Computed values

compound & system & theory & remark & result \\
\hline
amorphous Ga-Zn oxide (Ga:Zn = 1:5) & Zn atom (bonded to 4 O; 3.23 Å from the defect) at interstitial H (charge -1; as H on metal; nearest metals Zn at 1.6 Å, Zn at 1.8 Å, Zn at 3.1 Å, Zn at 3.2 Å and Ga at 3.3 Å) & r²SCAN & such values missed their lab check; a learned potential made the glass; usually not the lowest form at this charge & QCC C_Q for Zn-67 -18.9 MHz; quadrupolar asymmetry 0.73 \\
amorphous oxide of In and Zn in the atomic ratio 1:5 & Zn atom (bonded to 4 O at 1.92 to 1.99 Å), defect-free, melt-quenched sample 3 & HSE06 on r2SCAN geometries & such values missed their lab check; a learned potential made the glass & QCC C_Q for Zn-67 -9.8 MHz \\
amorphous oxide of Ga and Zn in the atomic ratio 1:1 & Zn atom (with a share of the trapped electrons; neighbours O at 1.97, 1.99 and 2.05 Å; nearest metal Ga at 2.34 Å; 2.59 Å from the defect) at interstitial H (charge -1; as a hydroxyl; nearest metals Zn at 2.5 Å, Zn at 2.6 Å, Zn at 3.0 Å, Ga at 3.0 Å and Zn at 3.2 Å) & r²SCAN & such values missed their lab check; a learned potential made the glass; metals trap two of the electrons & QCC C_Q for Zn-67 -27.4 MHz; quadrupolar asymmetry 0.40 \\